DFT results

Q: What does harmonic transition-state theory on rev-vdW-DF2 give for the dissociation of adsorbed CNC(CH₃)NCHO into adsorbed CNC(CH₃)NCO and H on Ir(111) (remark: this method missed its lab check on barriers)?
A: The 200 °C forward rate constant, log10(k/s⁻¹) is 6.4, the 300 °C forward rate constant, log10(k/s⁻¹) is 7.5, the 400 °C forward rate constant, log10(k/s⁻¹) is 8.4 and the log10 of the site-normalized backward rate constant in s⁻¹ at unit coverages, 300 °C is 3.5.

Q: What does HSE06-D3//r2SCAN+rVV10 give for HfCl₄ on clean MgO(100) (adsorbed without dissociation, 0.71/nm²) (remark: not checked against measurements; a bond of the surface opens)?
A: The energy of adsorption, negative when adsorption is favorable is -2.95 eV.

Task: estimate the PBE0-D3(BJ)/SMD//B3LYP-D4 result for the aqueous cleavage of the Ti-O bond of Ti(OH)3-OTi(OH)3 (a cluster model of TiO2) by NH3 (3 further explicit waters, etchant at 1 mol/L, a path on which the metal first binds the new group) (remark: this method missed its lab check; the change with temperature is unreliable; the metal has fewer neighbors than in many solids, so may react far more easily than its film; the metal may hold too few waters; ωB97M-V's barriers on metals are below measured ones; forms with a further bridge, which can be much lower, were left out).
Answer: log10 of the Eyring rate constant per bond (s⁻¹) at 80 °C and 1 M etchant 2.7

Q: What does transition-state theory on ωB97M-V//r2SCAN+rVV10 give for the reaction BCl3(g) + H* → BCl2* + HCl(g) (exchange with a surface group; the two bonds swap partners) at a surface Ge atom on H-terminated Ge(001)-(2×1) (2.56 nm² simulation cell) (remark: not checked against measurements)?
A: The log10 of the gas-surface reaction rate in s⁻¹ per free site at a reactant gas pressure of 1 Torr and 300 °C is -9.5, the log10 of the gas-surface reaction rate in s⁻¹ per free site at a reactant gas pressure of 1 Torr and 400 °C is -7.7, the log10 of the gas-surface reaction rate in s⁻¹ per free site at a reactant gas pressure of 1 Torr and 500 °C is -6.4, the log10 of the rate coefficient in s⁻¹ for crossing the barrier out of the adsorbed state at 300 °C is 0.0, the log10 of the rate coefficient in s⁻¹ for crossing the barrier out of the adsorbed state at 400 °C is 1.9 and the log10 of the rate coefficient in s⁻¹ for crossing the barrier out of the adsorbed state at 500 °C is 3.4.

Q: What does ωB97M-V/C-PCM//B3LYP-D4 give for Sc–O bond cleavage in Sc(OH)₂(H₂O)-OSc(OH)₂(H₂O) (a cluster model of Sc₂O₃) by HF in aqueous solution (3 addl. explicit H2O, 1 M etchant, alt. path (not lowest found), ligand association at the metal first) (remark: this method missed its lab check; the metal has fewer neighbors than in many solids, so may react far more easily than its film; the metal may hold too few waters; ωB97M-V's barriers on metals are below measured ones; forms with a further bridge, which can be much lower, were left out)?
A: The overall free-energy barrier ΔG‡ (25 °C, largest climb from the reactants or any earlier minimum) is 60.2 kJ/mol.

Task: estimate the HSE06 result for an O vacancy with added 2 F near the interface of amorphous Al2O3 on bixbyite In2O3(001) (1.2 Å into the amorphous Al2O3 from interface 1) (remark: one site in one model; a lower structure may be missing; not checked against measurements).
Answer: passivation reaction energy with respect to F₂ molecules, with the Fermi level at midgap of bixbyite In₂O₃ (negative = exothermic) -4.62 eV and passivation reaction energy (negative if exothermic) from 2 HF, releasing H2 (Fermi level at mid-gap of bixbyite In2O3) 1.19 eV

Task: estimate the ωB97M-V/SMD//B3LYP-D4 result for the aqueous reaction B(OH)2(NHBH2) + HF → BH2(NH2) + BF(OH)2 (undissociated molecules at 1 mol/L in pure water, no explicit solvent) (remark: ωB97M-V favors borates' fluorination far too much, to judge by measurements; the continuum hydrates HF too weakly).
Answer: Gibbs free energy change for the reaction at 25 °C -60.4 kJ/mol and electronic energy change of the reaction -54.2 kJ/mol

Task: estimate the B3LYP-D4/C-PCM with no outer waters result for aqueous [Ni(NO3)2(H2O)4] (octahedral, triplet, ligand bound by 2 O; ligand, in any protonation state: nitrate).
Answer: Ni–O bond distance to the ligand 2.094 Å, length of the shortest Ni–OH₂ bond 2.074 Å and length of the longest nickel–water bond 2.087 Å

Q: What does CCSD(T)//ωB97X-D3(BJ) give for dissociative electron attachment to gas-phase Au(NH₃) giving Au⁻ + NH₃ (remark: not checked against measurements)?
A: The thermochemical reaction threshold ΔE(0 K) is -1.76 eV.

Task: estimate the HSE06 result for a vacancy of Mo in free-standing monolayer MoS2 (2H) under 2% biaxial compression (remark: such sites, shapes and spins missed their lab check).
Answer: overall spin moment when the charge is 0 0.0 Bohr magnetons, overall spin moment when the charge is -1 1 Bohr magnetons and overall spin moment when the charge is -2 2 Bohr magnetons

Task: estimate the B2GP-PLYP-D3(BJ)//ωB97X-D3(BJ) result for the gas-phase ion-pair formation e⁻ + SiEt(NMe2)3 → Si(NMe2)3⁺ + C2H5⁻ + e⁻ (remark: not checked against measurements).
Answer: thermochemical reaction threshold ΔE(0 K) 8.81 eV

Task: estimate the ωB97X-D3(BJ) result for gaseous CCl2BrI⁺ (doublet, cation of: bromodichloroiodomethane) (remark: the ion is at best metastable).
Answer: Hirshfeld N_α − N_β for the Br atom 0.34 and Hirshfeld N_α − N_β for the I atom 0.64

Task: estimate the RPBE//rev-vdW-DF2 result for CH₃CH(CH₂)CH₃ ligand loss from adsorbed Al(CH₃CH(CH₂)CH₃)(acac) giving surface-bound Al(acac) and CH₃CH(CH₂)CH₃ species on CoAl(110) (Al/Co-terminated) (acac: acetylacetonate) (remark: the program warned about an electronic state; an earlier saddle may be higher).
Answer: activation barrier relative to the adsorbed reactant 0.07 eV

Q: What does PBEsol ΔSCF on r2SCAN geometries give for a zinc substitutional next to an interstitial copper atom in diamond cubic elemental silicon (charge -1, atom: Cu with 1 Zn at 2.30 Å and 9 Si at 2.51 to 2.89 Å, part of the defect) (remark: such values missed their lab check, which had only other elements; one k-point can split like atoms by about 0.3 eV)?
A: The Cu 2p core-level shift with respect to the copper interstitial in the +1 charge state is -1.03 eV.

Q: What does r2SCAN+rVV10 give for a freestanding (101)-oriented HfO₂ thin film 8 cation layers thick, cut from the ferroelectric orthorhombic Pca2_1 phase (slab at +1.5% equibiaxial strain, polar axis along [001], coverage of 1 OH⁻ (positive face) and 1 H⁺ (negative face) per 37 Å²) (remark: not checked against measurements)?
A: The average nearest-neighbour bond length in cation plane 7 starting from the polarisation's positive face is 2.135 Å and the average nearest-neighbour bond length in cation plane 8 starting from the polarisation's positive face is 2.068 Å.

Task: estimate the HSE06 result for interstitial N in a stack of orthorhombic Hf0.5Zr0.5O2 between W(001) electrodes with 6.0 more O per nm² (in the electrode's outer plane at interface 1, 7.5×10¹³ per cm²) (remark: one site in one model).
Answer: QTAIM atomic charge of N -1.53 e